Calculated properties

- AgAuP$_3$ (No. 12): r2SCAN (remark: without LO-TO splitting) highest Γ-point phonon frequency 468 cm^-1